low-density amorphous InGaZnO4 (4.75 g/cm³), O atom (bonded to 1 In, 1 Ga and 1 Zn; 2.69 Å from the defect) at interstitial H (charge -1; as a hydroxyl; nearest metals Zn at 2.4 Å, Zn at 2.4 Å, Zn at 2.5 Å, Zn at 2.5 Å and Ga at 2.6 Å) / HSE06 on r²SCAN geometries (remark: such values missed their lab check; a learned potential made the glass; it may ionize in a larger cell; metals trap two of the electrons, and in HSE06 such forms are almost never as stable as charge +1) / quadrupole coupling C_Q of ¹⁷O 3.77 MHz